Compound & Symmetry & System & Method & Remark & Result & measured \\
\hline
Ni$_3$CuZn$_4$ & #25 & - & DFT-r2SCAN & - & shear modulus 46 GPa; Young's modulus 126 GPa & - \\
(H$_3$O)Ti$_2$O$_3$(HF)F$_3$·2H$_2$O & #2 & - & G₀W₀@r2SCAN & - & computed band gap by G0W0 5.28 eV & - \\
Lu2Mo3O12 & Pbcn & (100) surface & the study of adsorption in HSE06+D4 (starting from r2SCAN's structures) & - & adsorption energy of OH by HSE06+D4 2.09 eV & - \\
Sb$_2$O(SO$_4$)(TeO$_3$) & #2 & (001) facet & DFT-r2SCAN & - & ionization potential 7.80 eV & - \\
orthorhombic Ca2Si & Pnma & - & DFT-HSE06 & - & computed least direct gap 0.71 eV & band gap = 0.9 eV (298 K) \\
ErPdAs & #216 & - & DFT-r2SCAN & - & density 9.32 g/cm³; energy above competing phases 86 meV/atom & - \\
CuMg$_4$O$_5$ & #11 & - & r2SCAN+U & - & shear modulus 111 GPa; Young's modulus 269 GPa & - \\
TiO$_2$ & #60 & - & DFT-r2SCAN & - & energy of formation -3.31 eV per atom & TiO2 (tetragonal (γ)): formation enthalpy = -3.26 eV/atom (298 K) \\
Mo$_3$Sb$_5$Te$_2$ & #139 & - & r2SCAN+rVV10 & - & density 8.65 g/cm³; energy above competing phases -15 meV/atom; cohesive energy 3.83 eV/atom & - \\
RbKPbSnBr$_2$Cl$_4$ & #11 & - & r2SCAN+rVV10 & - & density 4.14 g/cm³; energy above competing phases 20 meV/atom; cohesive energy 3.27 eV/atom & - \\
Mg$_2$RhB$_6$ & #55 & - & DFT-r2SCAN & - & net moment 0.00 μB per atom & - \\
MgAl$_2$Si$_2$As$_2$ & #166 & - & HSE06+D3 & - & net moment 0.00 μB per atom & - \\
Nb$_2$SiC & #194 & elements: metals & DFT-r2SCAN & - & energy of the cheapest swap of two unlike atoms 4.66 eV & - \\
Ag$_2$Nb$_3$AsS$_6$ & #38 & - & DFT-r2SCAN & - & net moment 0.00 μB per atom & - \\
BaTiW$_{29}$Al$_4$Ge$_2$B$_{32}$(001) slab & #8 & - & DFT-r2SCAN & - & surface energy 0.84 J/m² & - \\
BaZr$_4$N$_6$(001) slab & #11 & - & DFT-r2SCAN & may be polar & surface energy 1.83 J/m² & - \\
Cu$_3$GaAl$_8$O$_{15}$ & #1 & - & DFT-r2SCAN & - & density 4.56 g/cm³; energy above competing phases 51 meV/atom; cohesive energy 5.86 eV/atom & - \\
Ta$_6$B$_4$C$_5$ & #12 & - & DFT-r2SCAN & - & energy of formation -0.55 eV per atom & - \\
CaO2 & C2/c & ion: H, by: interstitial, directions: 3 & a learned potential (on structures that it relaxed and DFT didn't) & - & migration barrier for interstitial H in all three directions, by a learned potential 0.40 eV & - \\
HgGe$_7$V$_{16}$O$_{48}$ & #2 & - & r2SCAN+U & the magnetic order is undecided & largest atomic moment 0.81 μB; magnetisation 0.22 T; lead of parallel spins over the best other order 0.0 meV per magnetic atom & - \\
Ag$_2$CdSiTeSe$_3$(110) slab & #8 & - & r2SCAN+rVV10 & - & surface energy 0.46 J/m² & - \\
L12 CoNi$_3$(111) slab & #221 & - & DFT-r2SCAN & on (111), S nearest to Co, H to Ni & barrier to splitting adsorbed H2S in r2SCAN 0.09 eV; transition-state energy for splitting H2S in r2SCAN -0.44 eV & - \\
InGaO$_3$ & #160 & - & DFT-r2SCAN & - & density 6.71 g/cm³; energy above competing phases 13 meV/atom; cohesive energy 4.71 eV/atom & - \\
Y4ZrSi3 & I4/mcm & - & DFT-r2SCAN & - & energy of formation -0.73 eV per atom & - \\
SrNb$_3$O$_6$ & #193 & - & DFT-r2SCAN & - & mean surface energy of the equilibrium shape 1.33 J/m²; share of the equilibrium shape on its main form of face 38 %; flatness of the equilibrium shape 1.21; elongation of the equilibrium shape 1; sphericity of the equilibrium shape 0.95; formation energy of a 5 nm particle -2.721 eV per atom & - \\
NaCaSn3GeAs4 & #160 & - & r2SCAN+rVV10 & - & depth of a free layer's highest filled level below the vacuum's 4.54 eV; step in the vacuum level across a free layer 0.49 eV; computed excess of a free layer's band gap over the crystal's 0.00 eV; net moment of a free layer 0 μB per nm²; exfoliation energy 68.6 meV/Å² & - \\
Bi$_5$Mo$_2$O$_{11}$Cl$_5$ & #2 & - & r2SCAN+D4 & - & volume 17.0 Å³ per atom & - \\
KScO$_2$ & #166 & - & DFT-PBEsol & - & mean surface energy of the equilibrium shape 0.57 J/m²; share of the equilibrium shape on its main form of face 93 %; flatness of the equilibrium shape 1; elongation of the equilibrium shape 1.09; sphericity of the equilibrium shape 0.83; formation energy of a 5 nm particle -2.774 eV per atom & - \\
B$_5$As$_3$S$_3$ & #33 & Ge$_{\mathrm{As}}$ center & the study of a defect (r2SCAN+rVV10, against HSE06's band edges, with one trapped carrier's self-interaction removed) & - & defect's formation energy in mid-gap, under the growth that favours it 0.94 eV & - \\
Mg$_2$SbN$_3$ & #15 & - & DFT-r2SCAN & - & density 5.53 g/cm³; energy above competing phases 36 meV/atom; cohesive energy 3.89 eV/atom & - \\
Heusler Ru$_2$HfSn(100) slab & #225 & - & r2SCAN+rVV10 & - & surface energy 2.94 J/m² & - \\
ScAlO$_3$ & #194 & - & DFT-HSE06 & - & net moment 0.00 μB per atom & - \\